crystal	space group	case	theory	remark	result
orthorhombic diarsenic pentoxide	-	H_i, equilibrated with the crystal's decomposition phases	r2SCAN with HSE06 band edges	further charges may be stable	formation energy in the +1 charge state with the Fermi level at the valence band maximum -1.84 eV; formation energy in the -1 charge state with the Fermi level at the valence band maximum 6.22 eV
polar orthorhombic hafnium dioxide	-	C_i migration, 4+ charge state	HSE06 hybrid DFT	this method missed its lab check	migration energy along the [0 0 1] direction 0.86 eV
SrAlF5 (strontium pentafluoroaluminate)	P21/c	H_i, defect formation energy minimized over growth conditions	r2SCAN with HSE06 band edges	-	formation energy in the +1 charge state with the Fermi level at the valence band maximum -3.56 eV; formation energy in the -1 charge state with the Fermi level at the valence band maximum 9.38 eV
α-quartz silicon dioxide	-	nearest-neighbor Mg_Si–F_i pair	HSE06 hybrid DFT	Mg_Si–F_i(+2) can rearrange into a lower defect; the host may rearrange around Mg_Si–F_i(+2); Mg_Si–F_i can rearrange into a lower defect; the host may rearrange around Mg_Si(+1); a lower state of Mg_Si(+1) may be missing; F_i(+1) can rearrange into a lower defect; F_i can rearrange into a lower defect	binding energy Eb for EF at the VBM (isolated defects minus complex) 1.22 eV
1T-zirconium(IV) sulfide	-	Ni_Zr	r2SCAN+rVV10 with HSE06 band edges	further charges may be stable	(0/-1) level relative to the valence band maximum 0.78 eV; (0/-1) level's depth below the conduction band minimum 0.90 eV; (-1/-2) level relative to the valence band maximum 0.89 eV; (-1/-2) level's depth below the conduction band minimum 0.79 eV
Sr4SbAsO	I4mm	N_O	r2SCAN+rVV10 with HSE06 band edges	further charges may be stable	ZPL of the conduction-band-to-defect transition (initial charge state 0) 1.43 eV; lattice relaxation energy for electron capture by the 0 charge state 0.29 eV; mean phonon energy of the q → q − 1 electron-capture transition with q = 0 23 meV; lower limit on the Huang–Rhys factor for electron capture by a center of charge 0 12.9; classical nonradiative multiphonon (NMP) barrier for electron capture in charge state 0 1.12 eV; photoluminescence peak energy for radiative recombination of a conduction-band electron with the defect in charge state 0 1.14 eV
AgBiZrS4	Imma	(011) surface, ending in half a plane of Bi over Ag	r2SCAN meta-GGA	-	direction-averaged surface stress (tensile positive) -0.2 N/m
tetragonal scheelite lutetium orthoniobate	-	Mn_Nb	r2SCAN with HSE06 band edges	-	number of unpaired spins in charge state +2 0.00; number of unpaired spins in charge state +1 1; number of unpaired spins in charge state 0 2; number of unpaired spins in charge state -1 3; number of unpaired spins in charge state -2 4; number of unpaired spins in charge state -3 5
Mn3VTe8 (manganese vanadium telluride)	R-3m	-	r2SCAN+rVV10	-	abs(m_spin) on Mn (SOC) 3.61 μ_B; abs(m_spin) on V (SOC) 1.87 μ_B; abs(m_spin) on Te (SOC) 0.18 μ_B; spin contribution to the total magnetic moment with SOC 11.12 μB per formula unit
olivine-type magnesium thioaluminate	-	Al_S, 4c lattice site at (0.07, 0.25, 0.77) in reduced coordinates	HSE06 hybrid DFT	further charges may be stable	(0/-1) level relative to the valence band maximum 3.15 eV; (0/-1) level's depth below the conduction band minimum 0.91 eV; (-1/-2) level relative to the valence band maximum 3.64 eV; (-1/-2) level's depth below the conduction band minimum 0.42 eV; (-2/-3) level relative to the valence band maximum 3.68 eV; (-2/-3) level's depth below the conduction band minimum 0.39 eV
In0.5Rh1.5O3	R-3c	randomly substituted solid solution	r2SCAN meta-GGA	-	cell volume per atom 11 Å3/atom
Mg0.25Mn0.75CuSb	F-43m	randomly substituted solid solution	r2SCAN meta-GGA	-	mean nearest-neighbour Mg–Cu distance 2.66 Å; mean nearest-neighbour Mn–Cu distance 2.64 Å
CaPd3Ti4O12 (calcium palladium titanium oxide)	Im-3	(310) surface plane, O-terminated, with 2 Ti (out of Pd2Ti2) and O beneath, from the bulk band edges	r2SCAN meta-GGA	-	electron affinity (EA) 4.5 eV
CoBO3	R-3c	V_Co	r2SCAN with HSE06 band edges	further charges may be stable	number of unpaired spins in charge state 0 3; number of unpaired spins in charge state -1 2; number of unpaired spins in charge state -2 1; number of unpaired spins in charge state -3 0.00
BaPt2Sn2	P21/m	(001) surface, ending in half a plane of Ba over Pt	r2SCAN meta-GGA	-	WF 1.9 eV
α-quartz germanium oxide	-	nearest-neighbor Si_Ge–Y_Ge pair	HSE06 hybrid DFT	Si_Ge–Y_Ge can rearrange into a lower defect	(0/-1) level relative to the valence band maximum 1.80 eV; (0/-1) level's depth below the conduction band minimum 3.67 eV
SrV2O6 (strontium metavanadate)	Pnma	v_O^{×}, O-rich growth conditions, 4c site at fractional coordinates (0.28, 0.25, 0.28)	r2SCAN meta-GGA	-	defect formation enthalpy ΔHf 2.9 eV
Ba2PtO3 (barium platinum oxide)	Immm	(001) surface plane, O-terminated, with Ba beneath, from the bulk band edges	HSE06 hybrid DFT	-	electron affinity (EA) 0.9 eV
MgGeTeO6	P-31c	Al_Ge	HSE06 hybrid DFT	further charges may be stable	(0/-1) level relative to the valence band maximum 1.08 eV; (0/-1) level's depth below the conduction band minimum 3.65 eV
monoclinic zirconium oxide	P21/c	Sm_Zr	HSE06 hybrid DFT	4f levels left out	(+1/-1) level relative to the valence band maximum 0.64 eV; (+1/-1) level's depth below the conduction band minimum 4.56 eV
Mn2TiS6 (manganese titanium sulfide)	C2/m	-	r2SCAN+rVV10	-	monolayer electron affinity 5.54 eV; layer thickness z_max − z_min from atomic coordinates 2.81 Å; strain ε of the layer when freed from the bulk 0.0 %; interlayer distance in the bulk crystal 5.84 Å; d_min (interlayer, atom to atom) 3.59 Å
ordered Hf0.25Ti0.75N	Pm-3m	Nb at infinite dilution	r2SCAN meta-GGA	it replaces Hf; with a chemical potential of -2.08 eV for the replaced atom	impurity solution energy relative to its pure element -0.86 eV
Al2Si2O7	C2/c	N_O, on the 8f position with (x, y, z) = (0.22, 0.27, 0.37)	r2SCAN with HSE06 band edges	further charges may be stable	emission FWHM at 300 K for electron capture in charge state 0 0.86 eV
Sc3MoO6 (scandium molybdenum oxide)	R-3	(11-23) surface plane, terminated by half a layer of O, with half a layer of Mo, half a layer of O and O beneath	r2SCAN+U	-	surface relaxation Δz of the outer O atoms (relative to the slab center, outward positive) -0.28 Å